Calculated properties

We ran r²SCAN+D3(BJ) on ZnSe [P6222] and found that its crystallographic density Dx is 5.923 g/cm³, its average nearest-neighbor distance ⟨dNN⟩ is 2.479 Å, its lattice constant a is 3.938 Å, its unit-cell parameter c is 9.041 Å and its average Zn-site bond length (2 nearest neighbors) is 2.479 Å. As measured, ZnSe (sphalerite, F-43m) has a density of 5.264 g/cm³. We ran r2SCAN on ordered Mg0.6Hg0.4O [I4/mmm] and found that its crystallographic density Dx is 7.755 g/cm³, its average nearest-neighbor distance ⟨dNN⟩ is 2.105 Å, its lattice constant a is 3.175 Å, its unit-cell parameter c is 23.54 Å and its average Hg-site bond length (6 nearest neighbors) is 2.430 Å.